First-principles data

[r2SCAN meta-GGA] 4H-silicon carbide, F-Mg pair (Fᵢ–Mg_Si), most favourable atomic arrangement for each defect charge (remark: not checked against measurements): minimum principal component of the elastic dipole tensor for q = 0 (positive = expansive) = 16.6 eV, second-largest principal component of the elastic dipole tensor for charge state 0 (positive if the defect expands the lattice) = 20.6 eV, maximum eigenvalue of the elastic dipole tensor P_ij for q = 0 (positive = expansive) = 28.5 eV
[r2SCAN meta-GGA] zinc blende gallium arsenide in F-43m, vacancy-N pair (V_Ga–N_As), most favourable atomic arrangement for each defect charge: lowest principal value of the elastic dipole tensor for q = -2, E_F = E_VBM (positive = expansive) = -21.0 eV, elastic dipole P_mid (intermediate eigenvalue, positive for outward expansion of the crystal), charge -2, E_F = VBM = -15.5 eV, largest elastic dipole eigenvalue at charge -2, Fermi energy at the valence-band maximum (positive if the lattice expands) = -6.8 eV
[HSE06 hybrid DFT] cubic diamond (carbon), Ge-Al pair (Ge_C–Al_C), most favourable atomic arrangement for each defect charge: lowest principal value of the elastic dipole tensor for q = +1, E_F = E_VBM (positive = expansive) = 20.2 eV, elastic dipole P_mid (intermediate eigenvalue, positive for outward expansion of the crystal), charge +1, E_F = VBM = 66.1 eV, largest elastic dipole eigenvalue at charge +1, Fermi energy at the valence-band maximum (positive if the lattice expands) = 66.1 eV
[HSE06 hybrid DFT] wurtzite gallium nitride in P6₃mc, H-Fe pair (Hᵢ–Fe_Ga), most favourable atomic arrangement for each defect charge (remark: not checked against measurements): minimum principal component of the elastic dipole tensor for q = 0 (positive = expansive) = 7.5 eV, second-largest principal component of the elastic dipole tensor for charge state 0 (positive if the defect expands the lattice) = 8.1 eV, maximum eigenvalue of the elastic dipole tensor P_ij for q = 0 (positive = expansive) = 13.0 eV
[DD-r2SCAN] zinc blende ZnSe in F-43m, vacancy-N pair (V_Se–N_Se), most favourable atomic arrangement for each defect charge (remark: not checked against measurements): lowest principal value of the elastic dipole tensor for q = +1, E_F = E_VBM (positive = expansive) = -5.0 eV, elastic dipole P_mid (intermediate eigenvalue, positive for outward expansion of the crystal), charge +1, E_F = VBM = -4.9 eV, largest elastic dipole eigenvalue at charge +1, Fermi energy at the valence-band maximum (positive if the lattice expands) = -1.7 eV
[HSE06 hybrid DFT] ferroelectric orthorhombic hafnia, Sr-N pair (Sr_Hf–N_O), most favourable atomic arrangement for each defect charge (remark: the supercell may bias an open shell's anisotropy; not checked against measurements): minimum principal component of the elastic dipole tensor for q = 0 (positive = expansive) = 18.1 eV, second-largest principal component of the elastic dipole tensor for charge state 0 (positive if the defect expands the lattice) = 21.4 eV, maximum eigenvalue of the elastic dipole tensor P_ij for q = 0 (positive = expansive) = 28.0 eV
[DD-r2SCAN] θ-Al2O3 in C2/m, Mg on Al's site next to a vacancy of O, in its lowest form at each charge (remark: not checked against measurements): lowest principal value of the elastic dipole tensor for q = -1, E_F = E_VBM (positive = expansive) = 1.1 eV, elastic dipole P_mid (intermediate eigenvalue, positive for outward expansion of the crystal), charge -1, E_F = VBM = 4.1 eV, largest elastic dipole eigenvalue at charge -1, Fermi energy at the valence-band maximum (positive if the lattice expands) = 4.9 eV
[DD-r2SCAN] HZO in Pc, Mg-C pair (Mg_Hf–C_O), ordered phase of the alloy, minimum-energy defect configuration at each q (remark: the supercell may bias an open shell's anisotropy; not checked against measurements): lowest principal value of the elastic dipole tensor for q = -1, E_F = E_VBM (positive = expansive) = -2.4 eV, elastic dipole P_mid (intermediate eigenvalue, positive for outward expansion of the crystal), charge -1, E_F = VBM = 10.9 eV, largest elastic dipole eigenvalue at charge -1, Fermi energy at the valence-band maximum (positive if the lattice expands) = 16.3 eV
[r2SCAN meta-GGA] wurtzite beryllium oxide in P6₃mc, vacancy-Na pair (V_Be–Na_Be), at the lowest point of the migration energy curve (remark: the pair may not be bound; not checked against measurements): lowest principal value of the elastic dipole tensor for q = -3, E_F = E_VBM (positive = expansive) = 13.2 eV, elastic dipole P_mid (intermediate eigenvalue, positive for outward expansion of the crystal), charge -3, E_F = VBM = 33.3 eV, largest elastic dipole eigenvalue at charge -3, Fermi energy at the valence-band maximum (positive if the lattice expands) = 34.1 eV
[HSE06 hybrid DFT] cubic indium phosphide in F-43m, Si-P pair (Si_In–P_In), most favourable atomic arrangement for each defect charge: lowest principal value of the elastic dipole tensor for q = +2, E_F = E_VBM (positive = expansive) = -14.2 eV, elastic dipole P_mid (intermediate eigenvalue, positive for outward expansion of the crystal), charge +2, E_F = VBM = -13.5 eV, largest elastic dipole eigenvalue at charge +2, Fermi energy at the valence-band maximum (positive if the lattice expands) = -3.9 eV
[DD-r2SCAN] alpha-quartz silica, Na-Sn pair (Naᵢ–Sn_Si), most favourable atomic arrangement for each defect charge (remark: the supercell may bias an open shell's anisotropy; depends on the cell's size; not checked against measurements): minimum principal component of the elastic dipole tensor for q = 0 (positive = expansive) = 2.3 eV, second-largest principal component of the elastic dipole tensor for charge state 0 (positive if the defect expands the lattice) = 5.0 eV, maximum eigenvalue of the elastic dipole tensor P_ij for q = 0 (positive = expansive) = 22.0 eV
[HSE06 hybrid DFT] cubic boron nitride, Ge in an interstitial position, at the lowest point of the migration energy curve (remark: a rival form or path lies close; not checked against measurements): lowest principal value of the elastic dipole tensor for q = +2, E_F = E_VBM (positive = expansive) = 41.0 eV, elastic dipole P_mid (intermediate eigenvalue, positive for outward expansion of the crystal), charge +2, E_F = VBM = 44.1 eV, largest elastic dipole eigenvalue at charge +2, Fermi energy at the valence-band maximum (positive if the lattice expands) = 71.7 eV
[GGA-PBEsol] cubic Y2O3 in Ia-3, Cl on O's site next to a vacancy of O, in the lowest form on its migration path (remark: a rival form or path lies close; not checked against measurements): lowest principal value of the elastic dipole tensor for q = +1, E_F = E_VBM (positive = expansive) = 6.5 eV, elastic dipole P_mid (intermediate eigenvalue, positive for outward expansion of the crystal), charge +1, E_F = VBM = 11.5 eV, largest elastic dipole eigenvalue at charge +1, Fermi energy at the valence-band maximum (positive if the lattice expands) = 19.9 eV
[r2SCAN meta-GGA] zinc-blende GaP in F-43m, interstitial Au, in the lowest form on its migration path (remark: a rival form or path lies close; not checked against measurements): lowest principal value of the elastic dipole tensor for q = +1, E_F = E_VBM (positive = expansive) = 10.2 eV, elastic dipole P_mid (intermediate eigenvalue, positive for outward expansion of the crystal), charge +1, E_F = VBM = 10.9 eV, largest elastic dipole eigenvalue at charge +1, Fermi energy at the valence-band maximum (positive if the lattice expands) = 18.9 eV
[HSE06 hybrid DFT] rhombohedral LaAlO3 in R-3c, N on O's site next to a vacancy of La, in its lowest form at each charge (remark: rough, as the host's stress is far from linear; the supercell may bias an open shell's anisotropy; not checked against measurements): lowest principal value of the elastic dipole tensor for q = +1, E_F = E_VBM (positive = expansive) = -3.4 eV, elastic dipole P_mid (intermediate eigenvalue, positive for outward expansion of the crystal), charge +1, E_F = VBM = 5.9 eV, largest elastic dipole eigenvalue at charge +1, Fermi energy at the valence-band maximum (positive if the lattice expands) = 9.3 eV
[DD-r2SCAN] sphalerite-type cadmium telluride, W-for-Cd substitution, most favourable atomic arrangement for each defect charge (remark: not checked against measurements): minimum principal component of the elastic dipole tensor for q = 0 (positive = expansive) = -4.2 eV, second-largest principal component of the elastic dipole tensor for charge state 0 (positive if the defect expands the lattice) = -0.4 eV, maximum eigenvalue of the elastic dipole tensor P_ij for q = 0 (positive = expansive) = -0.4 eV
[HSE06 hybrid DFT] CuAu-I ordered InGaAs₂ in P-4m2, Nb-for-Ga substitution, ordered phase of the alloy, minimum-energy defect configuration at each q (remark: not checked against measurements): minimum principal component of the elastic dipole tensor for q = 0 (positive = expansive) = 2.3 eV, second-largest principal component of the elastic dipole tensor for charge state 0 (positive if the defect expands the lattice) = 3.4 eV, maximum eigenvalue of the elastic dipole tensor P_ij for q = 0 (positive = expansive) = 3.4 eV
[r2SCAN meta-GGA] sinoite (disilicon dinitride oxide), Ag in an interstitial position, at the lowest point of the migration energy curve (remark: not checked against measurements): lowest principal value of the elastic dipole tensor for q = +1, E_F = E_VBM (positive = expansive) = -0.1 eV, elastic dipole P_mid (intermediate eigenvalue, positive for outward expansion of the crystal), charge +1, E_F = VBM = 0.6 eV, largest elastic dipole eigenvalue at charge +1, Fermi energy at the valence-band maximum (positive if the lattice expands) = 2.3 eV
[r2SCAN meta-GGA] diamond cubic silicon in Fd-3m, H-Pd pair (Hᵢ–Pd_Si), most favourable atomic arrangement for each defect charge: lowest principal value of the elastic dipole tensor for q = +1, E_F = E_VBM (positive = expansive) = -4.7 eV, elastic dipole P_mid (intermediate eigenvalue, positive for outward expansion of the crystal), charge +1, E_F = VBM = -4.6 eV, largest elastic dipole eigenvalue at charge +1, Fermi energy at the valence-band maximum (positive if the lattice expands) = 11.6 eV
[DD-r2SCAN] zinc blende aluminum arsenide in F-43m, vacancy-Te pair (V_Al–Te_As), most favourable atomic arrangement for each defect charge (remark: not checked against measurements): lowest principal value of the elastic dipole tensor for q = -1, E_F = E_VBM (positive = expansive) = -3.2 eV, elastic dipole P_mid (intermediate eigenvalue, positive for outward expansion of the crystal), charge -1, E_F = VBM = 1.1 eV, largest elastic dipole eigenvalue at charge -1, Fermi energy at the valence-band maximum (positive if the lattice expands) = 2.6 eV
[HSE06 hybrid DFT] cubic Sc2O3 in Ia-3, interstitial Al, in the lowest form on its migration path (remark: a rival form or path lies close; not checked against measurements): lowest principal value of the elastic dipole tensor for q = +3, E_F = E_VBM (positive = expansive) = 16.8 eV, elastic dipole P_mid (intermediate eigenvalue, positive for outward expansion of the crystal), charge +3, E_F = VBM = 17.9 eV, largest elastic dipole eigenvalue at charge +3, Fermi energy at the valence-band maximum (positive if the lattice expands) = 21.1 eV
[HSE06 hybrid DFT] ZrSiO4 in I41/amd, P on Si's site next to interstitial H, in its lowest form at each charge (remark: the pair may not be bound; not checked against measurements): lowest principal value of the elastic dipole tensor for q = +2, E_F = E_VBM (positive = expansive) = -1.3 eV, elastic dipole P_mid (intermediate eigenvalue, positive for outward expansion of the crystal), charge +2, E_F = VBM = -0.2 eV, largest elastic dipole eigenvalue at charge +2, Fermi energy at the valence-band maximum (positive if the lattice expands) = 5.5 eV
[r2SCAN meta-GGA] Cu2O in Pn-3m, Na on Cu's site next to a vacancy of Cu, in its lowest form at each charge (remark: not checked against measurements): lowest principal value of the elastic dipole tensor for q = -1, E_F = E_VBM (positive = expansive) = -8.9 eV, elastic dipole P_mid (intermediate eigenvalue, positive for outward expansion of the crystal), charge -1, E_F = VBM = -6.1 eV, largest elastic dipole eigenvalue at charge -1, Fermi energy at the valence-band maximum (positive if the lattice expands) = -5.4 eV
[r2SCAN meta-GGA] hexagonal germania, Y-Al pair (Y_Ge–Al_Ge), most favourable atomic arrangement for each defect charge (remark: the supercell may bias an open shell's anisotropy; not checked against measurements): lowest principal value of the elastic dipole tensor for q = -1, E_F = E_VBM (positive = expansive) = 2.8 eV, elastic dipole P_mid (intermediate eigenvalue, positive for outward expansion of the crystal), charge -1, E_F = VBM = 3.9 eV, largest elastic dipole eigenvalue at charge -1, Fermi energy at the valence-band maximum (positive if the lattice expands) = 7.9 eV